DFT results

| Compound | Symmetry | Functional | Energy of formation [eV/atom] | experimental value |
|---|---|---|---|---|
| In$_4$C$_3$N | Pm$\bar{3}$m | DFT (PBEsol) | 1.1 | - |
| LiOH | Cmcm | PBE+D3(BJ) | -1.6 | LiOH (P4/nmm): formation enthalpy -484.93 kJ/mol (298.15 K) |
| TaNbC | P21/m | PET-OMat-S (machine-learned potential) | -0.6 | - |
| rock-salt NaBr | Fm$\bar{3}$m | AM05 | -1.6 | formation enthalpy -1.87 eV/atom (cubic, 298 K) |